DFT results

Crystal, Functional, Remark, Shortest bond from adsorbate Br to surface Mo [Å], Shortest bond from adsorbate Si to surface Mo [Å], Shortest bond from adsorbate H to surface Mo [Å], Br-Si bond length within the adsorbate [Å], Si-H bond length within the adsorbate [Å]
SiH2Br2 adsorbed on Mo(110), rev-vdW-DF2, "some starts fell apart, so it may be short-lived", 2.94, 2.46, 1.84, 2.35, 1.72